Computed values

According to PBEsol on rescaled r²SCAN geometries, a self-supporting film (orientation (010), thickness 0.31 nm) of RhSi in Pnma (2-layer slab at 300 K, current in the [100] direction) (remark: not checked against measurements; very sensitive to the Fermi level) has a ratio to the bulk's conductivity (at the same constant relaxation time) of 6.50.